DFT results

formula; space group; functional; energy of formation [eV per atom]
tetragonal ordered YTaGe0.5Si0.5; P4mm; SCAN; -0.67